Computed values

| Crystal | Space group | Case | Method | ΔH_sol(H on N site) [eV] | Enthalpy of solution of H substituting for N at the solubility limit [eV] | H_N defect relaxation volume ΔV_rel [Å^3] |
|---|---|---|---|---|---|---|
| MgTa2N3 | No. 193 | isolated H solute atom | DFT-LDA | 1.34 | 1.80 | 0.9 |